Simulation summary

formula & symmetry & theory & result \\
\hline
sodium orthoantimonate & P2/c & DFT-HSE06 & calculated least direct gap 4.21 eV \\
Sc3RhO6 & R3 & r2SCAN+rVV10 & volume 11.3 Å³ per atom \\